Simulation summary

Q: What does DFT-PBE give for a sheet of MnGa2S4?
A: The electronic density of states near the Fermi level (within about 0.2 eV) is 0.284 states/eV per atom, the spin polarization P close to the Fermi level is 15.56 % and the largest atomic spin magnetic moment is 3.883 Bohr magnetons.

Q: What does DFT (r2SCAN) give for Hf2NbTa2C5 (space group Imm2) (+0.75% shear strain between [100] and [001]) (remark: doubtful: the k-mesh, or the interpolation on it, may be too coarse)?
A: The electronic density of states near the Fermi level (within about 0.2 eV) is 0.288 states/eV per atom.